DFT results

H_i defect in amorphous In-Hf-Zn oxide, cation ratio In:Hf:Zn = 3:1:2, sample #6, 145 atoms; HSE06 (relaxed in HSE06) + transition-state theory with r2SCAN prefactors (remark: a learned potential made the glass; the activation energy is too high, to judge by measurements on In-Ga-Zn oxides; corrected for the glass's own relaxation); Arrhenius activation energy of the defect diffusivity (q = +1, 100–400 °C) 1.67 eV; log10 of the pre-exponential factor of the diffusion coefficient in cm²/s, q = +1, from 100 to 400 °C -0.8
bare W(110) surface, one impact of a neutral 50 eV Ar atom, incident at 30° from the normal, on a line that passes 0.55 Å from W at the top and 0.63 Å from W 2.1 Å below the top, slab at 0 K, at the moment of the greatest force on the projectile; PBEsol on r2SCAN geometries (remark: not checked against measurements; one trajectory, not a mean); potential energy relative to the slab at rest and the projectile at infinity 33.63 eV
MgO(100) with each replaced O exchanged for 2 Cl, 5.7 per nm², starting from the bare surface, recoil ejection of Mg from the surface, single trajectory, Mg bonded to 6 Cl atoms of the slab and 1.42 Å lower than the highest atom, given 11.52 eV of kinetic energy along the outward normal, 1.41 nm² supercell, T = 0 K; r2SCAN molecular dynamics; normal component of the Mg kinetic energy after 44.86 fs 3.88 eV; normal component of the Mg kinetic energy after 55.12 fs 2.97 eV; normal component of the Mg kinetic energy after 64.77 fs 2.36 eV; normal component of the Mg kinetic energy after 77.98 fs 1.73 eV; normal component of the Mg kinetic energy after 93.4 fs 1.27 eV; normal component of the Mg kinetic energy after 107.96 fs 1.03 eV
ligand dissociation step Al(CH₃CH(CH₂)CH₃)F₂_ads → AlF₂_ads + CH₃CH(CH₂)CH₃_ads on the Al-terminated Ni₂Al₃(101̄1) slab; harmonic transition-state theory on r2SCAN+rVV10//rev-vdW-DF2 (remark: the same calculation in rev-vdW-DF2 missed its lab check on barriers); log10(k1/s⁻¹), forward step, T = 200 °C 5.6; log10(k1/s⁻¹), forward step, T = 300 °C 6.8; log10(k1/s⁻¹), forward step, T = 400 °C 7.7; log10(k_rev/s⁻¹) at 300 °C, per site at unit coverages 9.2; log10 of the reactive sticking probability at 300 °C 0.0